| compound | system | method | remark | net Ni growth per cycle (100 °C) [atoms/nm²] | net Ni growth per cycle (200 °C) [atoms/nm²] |
|---|---|---|---|---|---|
| thermal ALD of Ni on Ni(111) using nickelocene followed by O₃ | doses: 10 Pa for 2 s then 100 Pa for 10 s, with 5 s purges | a mean-field microkinetic model on r²SCAN+rVV10//rev-vdW-DF2 (worse than guessing on published processes) | this model missed its lab check; the growth of metal is probably false, as such processes give oxides; the model has no sink for the precursor's carbon, so any that stays limits growth; saturation is unsure, as dense layers rebuild the surface; no growth of Ni, with solid NiO favoured; that may be false, as this functional puts deposition too far uphill | 0.00 | 0.030 |